We ran an optimally tuned hybrid with spin-orbit coupling on GeWO4 (space group C2/c) and found that its calculated electronic band gap is 4.24 eV.